First-principles data

r2SCAN predicts that the tin germanide SnGe [P6₃mc, no. 186] has a net magnetic moment of 0.00 μB/atom. r2SCAN predicts that the cesium potassium cobalt hydride CsKCoH₃ [P-1, no. 2] (remark: the magnetic order is undecided) has a net magnetic moment of 0.00 μB/atom. r2SCAN predicts that ZnGeP₂ [P-4m2, no. 115] has a net magnetic moment of 0.00 μB/atom. HSEsol gives CsBPO₄F [P3, no. 143] a net magnetic moment of 0.00 μB/atom. r2SCAN predicts that Li6MnN4 [P-43m] has a net magnetic moment of 0.09 μB/atom. r2SCAN gives the strontium chromium silicide SrCr₃Si [P2₁/m, no. 11] a net magnetic moment of 0.01 μB/atom. r2SCAN+rVV10 gives In₂GeSe₅ [R-3m, no. 166] a net magnetic moment of 0.00 μB/atom. r2SCAN+U predicts that the cobalt gold oxide Co₂Au₂O₅ [Cm, no. 8] has a net magnetic moment of 0.00 μB/atom. r2SCAN gives the cesium barium chloride Cs₆BaCl₈ [Fm-3m, no. 225] a net magnetic moment of 0.00 μB/atom. HSE06 predicts that the sodium copper oxide Na₄CuO₃ [Immm, no. 71] has a net magnetic moment of 0.00 μB/atom. r2SCAN predicts that Co3Pt4Sb [P4/mmm] has a net magnetic moment of 0.83 μB/atom. r2SCAN gives the Hf-Ta-Sn compound HfTa₃Sn₄ [Fmmm, no. 69] a net magnetic moment of 0.00 μB/atom. r2SCAN+rVV10 predicts that the hafnium sulfide Hf₂S₅ [C2/m, no. 12] has a net magnetic moment of 0.00 μB/atom. r2SCAN gives the gadolinium indium oxide Gd₃In₅O₁₂ [P-6m2, no. 187] (remark: the magnetic order is undecided) a net magnetic moment of 1.05 μB/atom. r2SCAN predicts that Y11Ni4In9 [Cmmm] has a net magnetic moment of 0.00 μB/atom. r2SCAN+rVV10 predicts that the magnesium cobalt sulfide MgCoS₂ [R3m, no. 160] has a net magnetic moment of 0.00 μB/atom. r2SCAN gives the nickel boride Ni₇B [P4/mbm, no. 127] (remark: the magnetic order is undecided) a net magnetic moment of 0.45 μB/atom. r2SCAN+U+rVV10 gives NiZrSnO6 [P21212] a net magnetic moment of 0.00 μB/atom. r2SCAN+rVV10 predicts that the zirconium vanadium telluride ZrVTe₄ [P2/m, no. 10] has a net magnetic moment of 0.25 μB/atom. r2SCAN+rVV10 gives GaSnSbSe₅ [C2/m, no. 12] a net magnetic moment of 0.00 μB/atom. r2SCAN predicts that the yttrium manganese boride YMn₂B₂ [I4/mmm, no. 139] has a net magnetic moment of 0.00 μB/atom. r2SCAN gives the platinum titanium germanide Pt₂TiGe [P6₃/mmc, no. 194] a net magnetic moment of 0.00 μB/atom. r2SCAN predicts that Zn₂MoSiN₄ [Pca2₁, no. 29] has a net magnetic moment of 0.00 μB/atom. HSE06 predicts that SrNi₆Al₆TiO₁₈ [R-3, no. 148] has a net magnetic moment of 0.00 μB/atom.